Simulation summary

CH3CHCHN(CH3)CH3 adsorbed on Ni/Si-terminated NiSi(111)
functional: rev-vdW-DF2
remark: this method missed its lab check on binding energies
adsorption Gibbs free energy ΔG_ads(T, p) at T = 200 °C and p = 10 Pa, harmonic approximation: -0.46 eV
adsorption Gibbs free energy ΔG_ads(T, p) at T = 300 °C and p = 10 Pa, harmonic approximation: -0.14 eV
adsorption Gibbs free energy ΔG_ads(T, p) at T = 400 °C and p = 10 Pa, harmonic approximation: 0.18 eV

CH4 adsorbed on Pt(111)
functional: optB88-vdW//rev-vdW-DF2
remark: the same calculation in rev-vdW-DF2 missed its lab check on binding energies
adsorption Gibbs free energy ΔG_ads(T, p) at T = 200 °C and p = 10 Pa, harmonic approximation: 0.63 eV
adsorption Gibbs free energy ΔG_ads(T, p) at T = 300 °C and p = 10 Pa, harmonic approximation: 0.78 eV
adsorption Gibbs free energy ΔG_ads(T, p) at T = 400 °C and p = 10 Pa, harmonic approximation: 0.94 eV

CH3Br on the Si-terminated (111) surface of C54-phase TiSi2
functional: optB88-vdW//rev-vdW-DF2
remark: the same calculation in rev-vdW-DF2 missed its lab check on binding energies
adsorption Gibbs free energy ΔG_ads(T, p) at T = 200 °C and p = 10 Pa, harmonic approximation: 0.68 eV
adsorption Gibbs free energy ΔG_ads(T, p) at T = 300 °C and p = 10 Pa, harmonic approximation: 0.90 eV
adsorption Gibbs free energy ΔG_ads(T, p) at T = 400 °C and p = 10 Pa, harmonic approximation: 1.11 eV

CH3NH2 adsorbed on the Ru(10-15) surface
functional: optB88-vdW//rev-vdW-DF2
remark: the same calculation in rev-vdW-DF2 missed its lab check on binding energies
adsorption Gibbs free energy ΔG_ads(T, p) at T = 200 °C and p = 10 Pa, harmonic approximation: -0.34 eV
adsorption Gibbs free energy ΔG_ads(T, p) at T = 300 °C and p = 10 Pa, harmonic approximation: -0.10 eV
adsorption Gibbs free energy ΔG_ads(T, p) at T = 400 °C and p = 10 Pa, harmonic approximation: 0.13 eV

Al(N(CH3)2)F2 adsorbed on Al/Ir-terminated IrAl(110)
functional: rev-vdW-DF2
remark: this method missed its lab check on binding energies
adsorption Gibbs free energy ΔG_ads(T, p) at T = 200 °C and p = 10 Pa, harmonic approximation: -1.16 eV
adsorption Gibbs free energy ΔG_ads(T, p) at T = 300 °C and p = 10 Pa, harmonic approximation: -0.87 eV
adsorption Gibbs free energy ΔG_ads(T, p) at T = 400 °C and p = 10 Pa, harmonic approximation: -0.58 eV

CH3CH(CH3)NCHCHNC(CH2)CH3 adsorbed on Al/Co-terminated CoAl(110)
functional: rev-vdW-DF2
remark: this method missed its lab check on binding energies
adsorption Gibbs free energy ΔG_ads(T, p) at T = 200 °C and p = 10 Pa, harmonic approximation: -2.32 eV
adsorption Gibbs free energy ΔG_ads(T, p) at T = 300 °C and p = 10 Pa, harmonic approximation: -1.97 eV
adsorption Gibbs free energy ΔG_ads(T, p) at T = 400 °C and p = 10 Pa, harmonic approximation: -1.62 eV

MoF5 adsorbate on a Mo/Si-terminated (110) slab of tetragonal MoSi2
functional: r2SCAN+rVV10//rev-vdW-DF2
remark: the same calculation in rev-vdW-DF2 missed its lab check on binding energies
adsorption Gibbs free energy ΔG_ads(T, p) at T = 200 °C and p = 10 Pa, harmonic approximation: -2.21 eV
adsorption Gibbs free energy ΔG_ads(T, p) at T = 300 °C and p = 10 Pa, harmonic approximation: -1.91 eV
adsorption Gibbs free energy ΔG_ads(T, p) at T = 400 °C and p = 10 Pa, harmonic approximation: -1.62 eV

HI on Al-terminated γ-TiAl(110)
functional: optB88-vdW//rev-vdW-DF2
remark: the same calculation in rev-vdW-DF2 missed its lab check on binding energies
adsorption Gibbs free energy ΔG_ads(T, p) at T = 200 °C and p = 10 Pa, harmonic approximation: 0.71 eV
adsorption Gibbs free energy ΔG_ads(T, p) at T = 300 °C and p = 10 Pa, harmonic approximation: 0.91 eV
adsorption Gibbs free energy ΔG_ads(T, p) at T = 400 °C and p = 10 Pa, harmonic approximation: 1.12 eV

AlH(N(CH3)2)2 adsorbed on Al-terminated RuAl(100)
functional: optB88-vdW//rev-vdW-DF2
remark: the same calculation in rev-vdW-DF2 missed its lab check on binding energies
adsorption Gibbs free energy ΔG_ads(T, p) at T = 200 °C and p = 10 Pa, harmonic approximation: -1.75 eV
adsorption Gibbs free energy ΔG_ads(T, p) at T = 300 °C and p = 10 Pa, harmonic approximation: -1.43 eV
adsorption Gibbs free energy ΔG_ads(T, p) at T = 400 °C and p = 10 Pa, harmonic approximation: -1.11 eV

adsorbed SiHCl3 on Si/Ti-terminated Ti5Si3(0001)
functional: rev-vdW-DF2
remark: this method missed its lab check on binding energies; the program warned about an electronic state
adsorption Gibbs free energy ΔG_ads(T, p) at T = 200 °C and p = 10 Pa, harmonic approximation: -1.34 eV
adsorption Gibbs free energy ΔG_ads(T, p) at T = 300 °C and p = 10 Pa, harmonic approximation: -1.08 eV
adsorption Gibbs free energy ΔG_ads(T, p) at T = 400 °C and p = 10 Pa, harmonic approximation: -0.83 eV

CH3OH adsorbed on the W(110) surface
functional: rev-vdW-DF2
remark: this method missed its lab check on binding energies
adsorption Gibbs free energy ΔG_ads(T, p) at T = 200 °C and p = 10 Pa, harmonic approximation: 0.29 eV
adsorption Gibbs free energy ΔG_ads(T, p) at T = 300 °C and p = 10 Pa, harmonic approximation: 0.52 eV
adsorption Gibbs free energy ΔG_ads(T, p) at T = 400 °C and p = 10 Pa, harmonic approximation: 0.75 eV

Al(CH3)2F adsorbed on the Mo(321) surface
functional: optB88-vdW//rev-vdW-DF2
remark: the same calculation in rev-vdW-DF2 missed its lab check on binding energies
adsorption Gibbs free energy ΔG_ads(T, p) at T = 200 °C and p = 10 Pa, harmonic approximation: -0.90 eV
adsorption Gibbs free energy ΔG_ads(T, p) at T = 300 °C and p = 10 Pa, harmonic approximation: -0.60 eV
adsorption Gibbs free energy ΔG_ads(T, p) at T = 400 °C and p = 10 Pa, harmonic approximation: -0.31 eV

Si-terminated PtSi(011) slab (axes b < a < c) carrying adsorbed PtCl2(CO)2
functional: r2SCAN+rVV10//rev-vdW-DF2
remark: the same calculation in rev-vdW-DF2 missed its lab check on binding energies; a pose with a barely broken bond is lower; some starts fell apart, so it may be short-lived
adsorption Gibbs free energy ΔG_ads(T, p) at T = 200 °C and p = 10 Pa, harmonic approximation: -0.76 eV
adsorption Gibbs free energy ΔG_ads(T, p) at T = 300 °C and p = 10 Pa, harmonic approximation: -0.49 eV
adsorption Gibbs free energy ΔG_ads(T, p) at T = 400 °C and p = 10 Pa, harmonic approximation: -0.23 eV

Ni(CO)4 adsorbed on δ-Ni2Si(100) (b < a < c setting) with Ni termination
functional: optB88-vdW//rev-vdW-DF2
remark: the same calculation in rev-vdW-DF2 missed its lab check on binding energies; some starts fell apart, so it may be short-lived
adsorption Gibbs free energy ΔG_ads(T, p) at T = 200 °C and p = 10 Pa, harmonic approximation: -0.79 eV
adsorption Gibbs free energy ΔG_ads(T, p) at T = 300 °C and p = 10 Pa, harmonic approximation: -0.53 eV
adsorption Gibbs free energy ΔG_ads(T, p) at T = 400 °C and p = 10 Pa, harmonic approximation: -0.27 eV

adsorption system AlH3(N(CH3)3) on iridium (111)
functional: RPBE//rev-vdW-DF2
remark: the same calculation in rev-vdW-DF2 missed its lab check on binding energies
adsorption Gibbs free energy ΔG_ads(T, p) at T = 200 °C and p = 10 Pa, harmonic approximation: -1.98 eV
adsorption Gibbs free energy ΔG_ads(T, p) at T = 300 °C and p = 10 Pa, harmonic approximation: -1.71 eV
adsorption Gibbs free energy ΔG_ads(T, p) at T = 400 °C and p = 10 Pa, harmonic approximation: -1.45 eV

Al(CH3)3 adsorbed on Al/Sc-terminated Al3Sc(111)
functional: r2SCAN+rVV10//rev-vdW-DF2
remark: the same calculation in rev-vdW-DF2 missed its lab check on binding energies
adsorption Gibbs free energy ΔG_ads(T, p) at T = 200 °C and p = 10 Pa, harmonic approximation: 0.18 eV
adsorption Gibbs free energy ΔG_ads(T, p) at T = 300 °C and p = 10 Pa, harmonic approximation: 0.45 eV
adsorption Gibbs free energy ΔG_ads(T, p) at T = 400 °C and p = 10 Pa, harmonic approximation: 0.72 eV